formula  system  theory  remark  wavenumber of the stiffest harmonic H mode [1/cm]  net atomic charge of H from Bader analysis [e]
amorphous aluminum tin zinc oxide (Al:Sn:Zn = 1:2:4 in atomic ratio) with interstitial hydrogen  charge: -1, H–Zn bond: 1.86 Å, H–Sn bond: 1.88 Å, nearest O to H: 2.50 Å  DFT (r2SCAN)  a learned potential made the glass; this method's wavenumbers just missed their lab check  1449  -0.46
interstitial H in amorphous In-La-O with an In/La atomic ratio of 5/1  in charge state -1, with hydrogen bound to three indium atoms (1.84, 2.13, 2.34 Å) and 2.41 Å from the nearest oxygen  DFT (r2SCAN)  a learned potential made the glass; this method's wavenumbers just missed their lab check  1468  -0.47